{"compound": "amorphous SiO2 with 4.1 OH per nm²", "system": "reaction O-H* + O-Nb(NtBu)(NEt2)2* → (O)2Nb(NtBu)(NEt2)* + HNEt2 (later ligand exchange; following O-H* + Nb(NtBu)(NEt2)3 → O-Nb(NtBu)(NEt2)2* + HNEt2; the grafted Nb is bonded to one O of the surface), 1.45 nm² cell", "method": "r2SCAN+rVV10", "remark": "one patch of a glass that a learned potential made", "E_HOMO − E_vac of the slab before the reaction step [eV]": -5.44, "E_LUMO − E_vac of the slab before reaction [eV]": -1.33, "μz(TS) − μz(initial surface) per cell with z pointing out of the surface [e Å]": 0.47}
{"compound": "H-covered Si(110) with one adatom bound to each topmost Si", "system": "etch step (*Si)(*SiH)2Si• + XeF2(g) → (*Si)(*SiH)2SiF + XeF(g) (the dangling bond taking F from XeF2), simulation cell of 1.25 nm²", "method": "r2SCAN+rVV10", "remark": "its k-points omit Γ, so the gap may be too wide", "E_HOMO − E_vac of the slab before reaction [eV]": -5.07, "vacuum-aligned LUMO level of the starting slab [eV]": -3.87}
{"compound": "β-Si3N4(0001) surface with 6.0 Si-H and 6.0 NH groups per nm²", "system": "etch step (*N)2(*NH)SiH + HF(g) + H2O(g) → (*N)2SiHF···*NH2 + H2O(g) (HF adding across the Si-N back bond (to *NH), with H2O as the proton's relay), simulation cell of 1.50 nm²", "method": "r2SCAN+rVV10", "E_HOMO − E_vac of the slab (after the step, any gaseous product desorbed) [eV]": -5.47, "vacuum-aligned lowest unoccupied level of the product slab, free of gaseous products [eV]": -0.91, "Δμ⊥ per cell (outward positive, post-step minus pre-step surface, any gas product gone) [e Å]": -0.26}
{"compound": "H-covered Ge(110) with one adatom bound to each topmost Ge", "system": "etch step (*Ge)(*GeH)2Ge(OCH3) + HF(g) → (*Ge)(*GeH)GeF(OCH3) + *GeH2 (HF breaking the Ge-Ge chain bond), simulation cell of 1.36 nm²", "method": "r2SCAN+rVV10", "remark": "its k-points omit Γ, so the gap may be too wide", "E_HOMO − E_vac of the slab before reaction [eV]": -4.85, "vacuum-aligned LUMO level of the starting slab [eV]": -2.71}